InScB₂Sb₄ (I-42m) was studied in rVV10 (remark: doubtful: it includes the strain energy of another functional's geometry), where its ΔEf equals 0.3 eV atom⁻¹.
Within r2SCAN, CdSnSSe (P-6m2) is found to have a ΔEf of -0.5 eV atom⁻¹.
CaO (F-43m) was studied in HSE06 (remark: doubtful: it includes the strain energy of another functional's geometry), where its ΔEf equals -2.8 eV atom⁻¹. As measured, CaO (cubic, Fm-3m) has a formation enthalpy of -635.1 kJ/mol, or -3.291 eV/atom (298 K).
Within PBEsol, Li₂HgSnTeSe₃ (Cm) is found to have a ΔEf of -0.6 eV atom⁻¹.